According to HSE06 ΔSCF on r²SCAN geometries, an O atom (neighbours Ga at 1.82 Å (which has 4 O), Zn at 1.92 Å (4 O), Zn at 1.99 Å (4 O); 2.47 Å from the defect) at interstitial H (charge -1; as H on metal; nearest metals Zn at 1.7 Å, In at 2.0 Å, Ga at 2.4 Å, Zn at 3.0 Å and Ga at 3.1 Å) in a-InGaZnO4 cooled at a rate of 3 × 10¹² K/s (remark: not checked against measurements; a learned potential made the glass; usually not the lowest form at this charge; without the cell's charged background, about 0.2 eV higher per unit of positive charge) has an O 1s core-level binding energy shift relative to the O average in the defect-free film of -0.58 eV.